Within r2SCAN+rVV10, RbNbSe3 (Cmc21) is found to have an interband absorption onset energy of 0.62 eV, a solar-weighted absorptance of an optically thick sample of 67 %, a visible light transmission (VLT) through a 10 nm film of 46 %, a width of the hyperbolic region of 0.00 eV and an average interband ε₂ between 800 and 2500 nm of 4.3.
CoAuSe2 (R-3m) was studied in DFT-r2SCAN, where its interband absorption onset energy equals 1.09 eV, its solar-weighted absorptance of an optically thick sample equals 58 %, its visible light transmission (VLT) through a 10 nm film equals 26 %, its width of the hyperbolic region equals 0.00 eV and its average interband ε₂ between 800 and 2500 nm equals 3.3.
Ag2TeO4 (Pbam) was studied in DFT-r2SCAN, where its interband absorption onset energy equals 0.85 eV, its solar-weighted absorptance of an optically thick sample equals 83 %, its visible light transmission (VLT) through a 10 nm film equals 82 %, its width of the hyperbolic region equals 0.00 eV and its average interband ε₂ between 800 and 2500 nm equals 1.2.
Bi2Co2O7 (Fd-3m) was studied in r2SCAN+U, where its interband absorption onset energy equals 0.93 eV, its solar-weighted absorptance of an optically thick sample equals 63 %, its visible light transmission (VLT) through a 10 nm film equals 61 % and its average interband ε₂ between 800 and 2500 nm equals 7.6.
germanium phosphide (GeP) (P-3m1) was studied in r2SCAN+rVV10, where its interband absorption onset energy equals 1.73 eV, its solar-weighted absorptance of an optically thick sample equals 65 %, its visible light transmission (VLT) through a 10 nm film equals 45 %, its width of the hyperbolic region equals 0.00 eV and its average interband ε₂ between 800 and 2500 nm equals 0.12.
Within DFT-r2SCAN, erbium trihydride (ErH3) (P-3c1) is found to have an interband absorption onset energy of 2.10 eV, a solar-weighted absorptance of an optically thick sample of 77 %, a visible light transmission (VLT) through a 10 nm film of 74 %, a width of the hyperbolic region of 0.00 eV and an average interband ε₂ between 800 and 2500 nm of 0.00.
Within r2SCAN+rVV10, TlHgAuTe2 (P2/c) is found to have an interband absorption onset energy of 0.64 eV, a solar-weighted absorptance of an optically thick sample of 57 %, a visible light transmission (VLT) through a 10 nm film of 32 %, a width of the hyperbolic region of 0.00 eV and an average interband ε₂ between 800 and 2500 nm of 8.5.
Within r2SCAN+U, KCrCl2F (P4/mmm) is found to have an interband absorption onset energy of 1.73 eV, a solar-weighted absorptance of an optically thick sample of 90 %, a visible light transmission (VLT) through a 10 nm film of 81 %, a width of the hyperbolic region of 0.00 eV and an average interband ε₂ between 800 and 2500 nm of 0.09.
Within DFT-r2SCAN, La2Zn2InGa (P3m1) is found to have an interband absorption onset energy of 0.36 eV, a solar-weighted absorptance of an optically thick sample of 42 %, a visible light transmission (VLT) through a 10 nm film of 21 %, a width of the hyperbolic region of 0.00 eV and an average interband ε₂ between 800 and 2500 nm of 35.
Within r2SCAN+U, CuMg4O5 (I4/mmm) is found to have an interband absorption onset energy of 1.50 eV, a solar-weighted absorptance of an optically thick sample of 89 %, a visible light transmission (VLT) through a 10 nm film of 92 %, a width of the hyperbolic region of 0.38 eV and an average interband ε₂ between 800 and 2500 nm of 0.64.
Within DFT-r2SCAN, SrSn2 (P63mc) is found to have an interband absorption onset energy of 0.33 eV, a solar-weighted absorptance of an optically thick sample of 54 %, a visible light transmission (VLT) through a 10 nm film of 19 %, a width of the hyperbolic region of 0.00 eV and an average interband ε₂ between 800 and 2500 nm of 5.2.
Within DFT-r2SCAN, BaPdZrS3 (P21/m) is found to have an interband absorption onset energy of 0.97 eV, a solar-weighted absorptance of an optically thick sample of 71 %, a visible light transmission (VLT) through a 10 nm film of 52 %, a width of the hyperbolic region of 0.00 eV and an average interband ε₂ between 800 and 2500 nm of 0.98.
YbAl2Si2O8 (P-3c1) was studied in DFT-r2SCAN, where its interband absorption onset energy equals 2.99 eV, its solar-weighted absorptance of an optically thick sample equals 94 %, its visible light transmission (VLT) through a 10 nm film equals 97 %, its width of the hyperbolic region equals 0.00 eV and its average interband ε₂ between 800 and 2500 nm equals 0.03.
Within r2SCAN+U, BaYMn2O5 (P4/nmm) is found to have an interband absorption onset energy of 0.77 eV, a solar-weighted absorptance of an optically thick sample of 80 %, a visible light transmission (VLT) through a 10 nm film of 89 %, a width of the hyperbolic region of 0.01 eV and an average interband ε₂ between 800 and 2500 nm of 4.5.
Within DFT-r2SCAN, BaZnAsO (P-3m1) is found to have an interband absorption onset energy of 1.50 eV, a solar-weighted absorptance of an optically thick sample of 74 %, a visible light transmission (VLT) through a 10 nm film of 66 %, a width of the hyperbolic region of 0.00 eV and an average interband ε₂ between 800 and 2500 nm of 0.31.
TiVRuSn (F-43m) was studied in DFT-r2SCAN, where its interband absorption onset energy equals 1.04 eV, its solar-weighted absorptance of an optically thick sample equals 47 %, its visible light transmission (VLT) through a 10 nm film equals 11 % and its average interband ε₂ between 800 and 2500 nm equals 1.7.
BiInS2 (C2/m) was studied in r2SCAN+rVV10, where its interband absorption onset energy equals 0.64 eV, its solar-weighted absorptance of an optically thick sample equals 66 %, its visible light transmission (VLT) through a 10 nm film equals 44 %, its width of the hyperbolic region equals 0.00 eV and its average interband ε₂ between 800 and 2500 nm equals 1.8.
Within r2SCAN+rVV10, NaGaGeTe3 (Cmcm) is found to have an interband absorption onset energy of 0.54 eV, a solar-weighted absorptance of an optically thick sample of 60 %, a visible light transmission (VLT) through a 10 nm film of 27 %, a width of the hyperbolic region of 0.00 eV and an average interband ε₂ between 800 and 2500 nm of 2.5.
HoCu4In (F-43m) was studied in DFT-r2SCAN, where its interband absorption onset energy equals 0.64 eV, its negative of the ratio of the real to the imaginary part of the permittivity at 633 nm equals 0.53, its solar-weighted absorptance of an optically thick sample equals 33 %, its visible light transmission (VLT) through a 10 nm film equals 14 % and its average interband ε₂ between 800 and 2500 nm equals 37.
KAu3Si2 (C2/m) was studied in DFT-r2SCAN, where its interband absorption onset energy equals 0.37 eV, its solar-weighted absorptance of an optically thick sample equals 54 %, its visible light transmission (VLT) through a 10 nm film equals 26 %, its width of the hyperbolic region equals 0.00 eV and its average interband ε₂ between 800 and 2500 nm equals 12.
Cu2GeTe2 (C2/c) was studied in r2SCAN+rVV10, where its interband absorption onset energy equals 0.58 eV, its solar-weighted absorptance of an optically thick sample equals 48 %, its visible light transmission (VLT) through a 10 nm film equals 25 %, its width of the hyperbolic region equals 0.00 eV and its average interband ε₂ between 800 and 2500 nm equals 19.
CaMn4O8 (R-3m) was studied in r2SCAN+U, where its interband absorption onset energy equals 0.99 eV, its solar-weighted absorptance of an optically thick sample equals 82 %, its visible light transmission (VLT) through a 10 nm film equals 89 %, its width of the hyperbolic region equals 0.00 eV and its average interband ε₂ between 800 and 2500 nm equals 1.1.
LaIrP2 (R-3m) was studied in DFT-r2SCAN, where its interband absorption onset energy equals 0.37 eV, its solar-weighted absorptance of an optically thick sample equals 51 %, its visible light transmission (VLT) through a 10 nm film equals 25 %, its width of the hyperbolic region equals 0.00 eV and its average interband ε₂ between 800 and 2500 nm equals 19.
Within DFT-r2SCAN, osmium diselenide (OsSe2) (Pa-3) is found to have an interband absorption onset energy of 1.40 eV, a solar-weighted absorptance of an optically thick sample of 57 %, a visible light transmission (VLT) through a 10 nm film of 25 % and an average interband ε₂ between 800 and 2500 nm of 0.86.
Ba3CrN3 (P63/m) was studied in DFT-r2SCAN, where its interband absorption onset energy equals 0.60 eV, its solar-weighted absorptance of an optically thick sample equals 76 %, its visible light transmission (VLT) through a 10 nm film equals 58 %, its width of the hyperbolic region equals 0.35 eV and its average interband ε₂ between 800 and 2500 nm equals 3.8.
AgCoSe2 (C2/m) was studied in DFT-r2SCAN, where its interband absorption onset energy equals 0.83 eV, its solar-weighted absorptance of an optically thick sample equals 58 %, its visible light transmission (VLT) through a 10 nm film equals 27 %, its width of the hyperbolic region equals 0.00 eV and its average interband ε₂ between 800 and 2500 nm equals 5.2.
Within DFT-r2SCAN, Au2P3 (C2/m) is found to have an interband absorption onset energy of 0.38 eV, a solar-weighted absorptance of an optically thick sample of 57 %, a visible light transmission (VLT) through a 10 nm film of 27 %, a width of the hyperbolic region of 0.00 eV and an average interband ε₂ between 800 and 2500 nm of 5.1.
Within DFT-r2SCAN, cubic GaV4Se8 is found to have an interband absorption onset energy of 0.41 eV, a solar-weighted absorptance of an optically thick sample of 61 %, a visible light transmission (VLT) through a 10 nm film of 32 % and an average interband ε₂ between 800 and 2500 nm of 4.9.
RaCaAs2 (P-6m2) was studied in r2SCAN+rVV10, where its interband absorption onset energy equals 1.61 eV, its solar-weighted absorptance of an optically thick sample equals 73 %, its visible light transmission (VLT) through a 10 nm film equals 58 %, its width of the hyperbolic region equals 0.00 eV and its average interband ε₂ between 800 and 2500 nm equals 0.69.
Ra2YbB6O12 (R-3) was studied in DFT-r2SCAN, where its interband absorption onset energy equals 1.47 eV, its solar-weighted absorptance of an optically thick sample equals 93 %, its visible light transmission (VLT) through a 10 nm film equals 95 %, its width of the hyperbolic region equals 0.00 eV and its average interband ε₂ between 800 and 2500 nm equals 0.38.
Within r2SCAN+U, PbFe(BO3)2 (R-3) is found to have an interband absorption onset energy of 1.25 eV, a solar-weighted absorptance of an optically thick sample of 77 %, a visible light transmission (VLT) through a 10 nm film of 60 %, a width of the hyperbolic region of 0.00 eV and an average interband ε₂ between 800 and 2500 nm of 1.0.
Within DFT-r2SCAN, DyCu4In (F-43m) is found to have an interband absorption onset energy of 0.64 eV, a negative of the ratio of the real to the imaginary part of the permittivity at 633 nm of 0.51, a solar-weighted absorptance of an optically thick sample of 33 %, a visible light transmission (VLT) through a 10 nm film of 14 % and an average interband ε₂ between 800 and 2500 nm of 38.